MACE-MPA-0 (machine-learned potential) run on huntite-type TbAl₃B₄O₁₂, Cl substituting for O (Cl_O) (site 1 of 3), 1 out of 24 finished: substitution energy = 5.12 eV
HSE run on Sr₂CoMoO₆ in I4/m, #87, Ca substituting for Sr (Ca_Sr), 1 out of 6 (remark: not the ground state) finished: substitution energy = 0.28 eV
LAK run on Ba2Zn2PAsO in Cm, Hg substituting for Zn (site 2 of 2), 1 in 8 (remark: doubtful: it includes the strain energy of another functional's geometry) finished: substitution energy = 1.80 eV
BLYP run on ZrNiSi₂ in Cmcm, #63, Cu substituting for Ni (Cu_Ni), 1 out of 8 (remark: doubtful: it includes the strain energy of another functional's geometry) finished: substitution energy = 1.43 eV
BEEF-vdW run on CsCo₂Se₂ in I4/mmm, #139, I substituting for Se (I_Se), 1 out of 10 (remark: doubtful: it includes the strain energy of another functional's geometry) finished: substitution energy = 1.01 eV
GGA-PBEsol run on ordered CdS₀.₇₅Te₀.₂₅ in R3m, #160, Cl substituting for S (Cl_S) (site 2 of 3), 1 out of 12 finished: substitution energy = 0.39 eV
r²SCAN+D3(BJ) run on ilmenite-type CuVO₃ in R3̄, #148, Sr substituting for vanadium (Sr_V), 1 out of 8 finished: substitution energy = 1.69 eV
HSE run on rutile iridium oxide, Ti substituting for Ir (Ti_Ir), 1 out of 8 finished: substitution energy = -6.88 eV
HSE run on CsTi5Se8 in C2/m, Br substituting for Se (site 3 of 4), 1 in 16 (remark: doubtful: it includes the strain energy of another functional's geometry) finished: substitution energy = 0.23 eV
OFR2 run on TiPd₅Sb in P4/mmm, #123, Cd substituting for Sb (Cd_Sb), 1 out of 4 (remark: doubtful: it includes the strain energy of another functional's geometry) finished: substitution energy = -0.03 eV
HSE run on Pb3Sn2S2Se3 in R3m, Te substituting for S (next to 6 Pb), 1 in 8 finished: substitution energy = 0.45 eV
PET-OMat-S (machine-learned potential) run on HfV₈Mo₃ in P3m1, #156, Ta substituting for vanadium (Ta_V) (site 4 of 4), 1 out of 24 finished: substitution energy = 0.56 eV
r²SCAN+D3(BJ)-ATM run on ordered Hf₀.₂₅Zr₀.₇₅S₁.₅Se₀.₅ in P2/m, #10, vanadium substituting for Zr (site 3 of 3), 1 out of 6 finished: substitution energy = 2.89 eV
DFT-LDA run on AlBNP in R3m, #160, Cd substituting for Al (Cd_Al), 1 out of 13 (remark: doubtful: it includes the strain energy of another functional's geometry) finished: substitution energy = 3.02 eV
GGA-PBEsol run on Cd₆HgS₄Se₃ in R3m, #160, Zn substituting for Cd (Zn_Cd) (site 4 of 6), 1 out of 18 finished: substitution energy = -0.27 eV
MACE-MPA-0 (machine-learned potential) run on K₂NaCuF₆ in Fm3̄m, #225, Au substituting for Cu (Au_Cu), 1 out of 4 finished: substitution energy = 2.16 eV